* gaseous HfCl3(OCH2CF3)⁻, doublet, anion of: trichloro(2,2,2-trifluoroethoxo)hafnium: ωB97X-D3(BJ) Hirshfeld spin population on the 2,2,2-trifluoroethoxo ligand 0.03
* the gas-phase dissociation RhCl(CO) → Rh(CO) + Cl: B2GP-PLYP-D3(BJ)//ωB97X-D3(BJ) (remark: not checked against measurements; a ground state's spin is unsure) dissociation energy at 0 K 3.15 eV
* baddeleyite-type HfO2, oxygen-site vacancy paired with a lanthanum dopant on a hafnium site, charge 0, spin 1/2, on the O site with 3 Hf at a mean 2.08 Å, about C1 symmetry, nucleus: Hf with 6 O at 2.01 to 2.24 Å, 3.57 Å from the atom with the most spin: r²SCAN on HSE06 geometries (remark: hardly checked against measurements for such a metal; the orbital term is left out, and may be large; the isotropic part lacks core polarization) ¹⁷⁷Hf Fermi contact hyperfine interaction 111 MHz, dipolar ¹⁷⁷Hf hyperfine coupling constant T (A∥ = a_iso + 2T) 12.2 MHz
* a-InGaZnO4 (low density, 5.53 g/cc), O atom (bonded to 1 In, 1 Ga and 2 Zn; 3.83 Å from the defect) at an O vacancy holding one H (charge -1; as H on metal; the missing O was bonded to 3 In and 1 Zn; nearest metals In at 1.7 Å, Zn at 2.0 Å, In at 2.5 Å, In at 2.7 Å and In at 2.8 Å): r²SCAN (remark: not checked against measurements; a learned potential made the glass; it may ionize in a larger cell; metals trap two of the electrons, and in HSE06 such forms are almost never as stable as charge +1; without the cell's charged background, about 0.2 eV higher per unit of positive charge; with the core hole its sign may differ) initial-state chemical shift of the O 1s binding energy from its mean in the defect-free film 0.36 eV, defect-induced initial-state shift in the O 1s binding energy of the same atom -0.21 eV
* cubic Y2O3, interstitial argon atom: DD-RSH-CAM (remark: the guest may have taken a host atom's site; this charge state isn't settled) Ar–Y nearest-neighbour bond length for charge +2 2.62 Å
* reaction Al(CH3CH(CH2)CH3)3Cl* + TiCl3* → Al(CH3CH(CH2)CH3)2Cl* + Ti(CH3CH(CH2)CH3)Cl3* on Al-terminated γ-TiAl(110): r²SCAN+rVV10//rev-vdW-DF2 (remark: this method puts whole depositions too far uphill; the energy of spin polarization is rev-vdW-DF2's; the slab's lower magnetic state isn't used) energy of reaction with all species adsorbed separately -0.83 eV
* vapor-phase ligand metathesis of TiI4 with Al(CH3)2Cl giving TiClI3 and Al(CH3)2I: CCSD(T)//ωB97X-D3(BJ) (remark: not checked against measurements) heat of reaction ΔH at 298 K 9.3 kJ mol⁻¹
* hexagonal La2O3 (space group P-3m1), interstitial hydrogen atom paired with an interstitial hydrogen atom, charge +2, at a 4-fold site of O, C1 but nearly Cs symmetry, local vibrational mode: the 6th highest of 6, shared by the defect's H and H: r²SCAN harmonic isotopic wavenumber shift for H → D substitution at both H sites of the defect -274.7 cm^-1, ν(H)/ν(D) (harmonic, H → D at both defect H atoms) 1.398